compound, symmetry, system, theory, remark, result
KYS2, #166, "(11-20) facet, t_film = 4.1 Å", revPBE, -, ionization potential (IP) 5.21 eV
WC-type NbN, -, "(11-20) facet, t_film = 8.8 Å", PET-OMAD-S (machine-learned potential), -, surface formation energy 2.82 J/m^2
Hf4PtS8Se2, Cm, "sheet, 2 layers", PBE+D3(BJ), doubtful, ionization potential (IP) 5.83 eV
HfNbC2, R-3m, "neutral O interstitial, 28-atom cell", r2SCAN meta-GGA, -, electronic DOS in a window of about ±0.4 eV centered on the Fermi energy 0.240 states/eV per atom
alpha-Ge3N4, -, "C on the N site (site 3 of 4), sublattice concentration 1/16", DFT (PBE), -, net spin magnetisation per cell 0.999 Bohr magnetons; largest single-site spin moment (m_max) 0.383 Bohr magnetons
NbCd3, Pm-3m, "(111) surface, 4.9 Å film", r2SCAN meta-GGA, -, electronic DOS in a window of about ±0.2 eV centered on the Fermi energy 0.998 states/eV per atom
ordered AlAs0.5Sb0.5, #160, -, HSE06@PBE, -, calculated E_gap 0.96 eV
Sr3As4, #43, "(0 1 0) facet, t_film = 8.9 Å", WC, -, electron affinity (EA) 2.61 eV
CoPdNi, I4mm, -, DFT (PBEsol), -, average volume per atom 11.9 Å^3/atom
ordered Hf0.5Zr0.5O2, #4, -, DFT (PBEsol), -, "mean high-frequency relative permittivity 5.104; n_avg (long-wavelength limit, mean over directions) 2.259"
C38-type MnAlGe, -, "(1 0 0) facet, t_film = 3.8 Å", DFT (PBE), -, electron work function 4.43 eV
ordered CrP0.5As0.5, #31, "(1 0 0) facet, t_film = 9.3 Å", DFT (PBEsol), doubtful, average distance from each atom to its closest neighbor 2.286 Å; film thickness (nucleus to nucleus) 8.050 Å; shortest interatomic contact 2.185 Å
C15b ZrNi5, -, "Hf on the Zr site, sublattice concentration 1/4", DFT (PBE), -, substitutional energy -0.09 eV
CrTaSe4, #31, -, DFT (PBE), -, electronic DOS in a window of about ±0.4 eV centered on the Fermi energy 0.310 states/eV per atom; DOS spin polarization near EF 14.32 %; largest single-site spin moment (m_max) 3.076 Bohr magnetons
ordered As2Se1.5S1.5, -, free-standing 2D crystal, DFT (PBE), -, formation energy from the elements -0.12 eV/atom
Si3N4, -, "slab cut parallel to the (0001) plane, ≈7 Å thick, N → Sb substitution at the outermost N sites", HSE06@PBE, -, calculated E_gap 2.25 eV